{"compound": "low-density amorphous InGaZnO₄ (5.53 g/cm³)", "system": "Zn atom (neighbours O at 1.84 and 1.86 Å; nearest metal Ga at 2.56 Å; 1.8 Å from the defect) at an O vacancy (charge +1; the missing O was bonded to 2 Ga and 2 Zn; nearest metals Zn at 1.8 Å, Ga at 2.1 Å, Ga at 2.4 Å, Zn at 2.6 Å and Ga at 3.1 Å)", "method": "LAK on r2SCAN geometries", "remark": "a learned potential made the glass; this form is never the stable one in HSE06", "s-projected atomic spin population (PAW sphere) [electrons]": 0.042, "l = 1 projected spin population in the atom's PAW augmentation sphere [electrons]": 0.064, "on-site d spin population (PAW sphere) [electrons]": 0.030}